Computed values

When 4H-Ge is calculated with GFN1-xTB (tight binding) (remark: without LO-TO splitting), the highest optical phonon frequency at Γ is 231 1/cm. As measured, Ge (diamond, Fd-3m) has a highest zone-centre phonon of 300.6 cm⁻¹ (Raman).